DFT results

Q: What does PET-MAD-S 1.6+D3(BJ) (machine-learned potential) give for Cl2Cs2F4Pt [I4/mmm]?
A: The Hill-averaged shear modulus GH is 10.35 GPa, the isotropic Young's modulus in the Voigt–Reuss–Hill (VRH) scheme is 26.26 GPa, the c11 is 47.93 GPa, the c12 is 12.26 GPa, the c13 is 7.38 GPa and the c33 is 27.76 GPa.

Q: What does r2SCAN+SOC give for Mg at the Sc position (MgSc) in LaPSc [I4/mmm] (1 out of 10) (remark: doubtful: it includes the strain energy of another functional's geometry)?
A: The energy of substitution is 0.20 eV.

Task: estimate the HSE result for the (010) surface of YWO4 [C2/c] (16.4 Å film).
Answer: calculated Eg 0.00 eV

Task: estimate the GGA-PBEsol result for CdCl6SbTl [P312].
Answer: lowest optical phonon frequency at Γ (imaginary shown as negative) 26.74 cm⁻¹, ⟨ε∞⟩ 3.886 and directionally averaged long-wavelength refractive index 1.971